diamond cubic Si (Fd-3m), interstitial Fe, charge 0, spin 1, about Td symmetry, nucleus: Si with 4 Si at 2.36 Å, 6.09 Å from the atom with the most spin, mean of 24 alike | DFT-HSE06 (remark: the isotropic part lacks core polarization) | isotropic ²⁹Si hyperfine coupling a 1.06 MHz | axial ²⁹Si hyperfine coupling b (A∥ = a + 2b) -0.17 MHz